Calculated properties

compound & system & method & remark & bond length W-H [Å] & shortest bond length W-W [Å] & longest bond length W-W [Å] & bond length W-C (to the adsorbate) [Å] \\
\hline
bare W(110) & surface W atom (bonded to H and 10 W, and to C of the adsorbate; level with the adsorbate-free surface's top heavy atom) beside the adsorbed product of the step Me* → CH2* + H* (earlier: Me is adsorbed alone), coverage 0.88 per nm² & r2SCAN+rVV10 & the product may have lower forms & 1.99 & 2.71 & 3.24 & 2.20 \\